Crystal & Space group & Functional & Maximum atomic magnetic moment μ$_{max}$ [Bohr magnetons] & Magnetization [T] & Ferromagnetic stabilization energy relative to the lowest competing magnetic order [meV per magnetic atom] \\
\hline
Mn$_{2}$CaGeN$_{4}$ & Pc & DFT-r2SCAN & 3.55 & 0.00 & -82 \\